Computed values

compound, system, method, result
reaction HfH(NH2)(Cp)* → Hf(NH2)(Cp)* + H* on Hf/N-terminated HfN(100), -, rev-vdW-DF2, "transition-state Hf–H bond length for the bond being broken 3.37 Å; rigid-slab imaginary frequency at the first-order saddle point, given as a positive number 346 1/cm; net Bader charge of the adsorbate at the transition state -0.56 e; ΔE_ZPE‡ for the forward reaction -0.07 eV"
diamond-cubic Ge, "Cr substitutional, charge state 0, 2 unpaired spins", DFT-r2SCAN, Cr self-force constant (same in all directions) 10.3 eV/Å²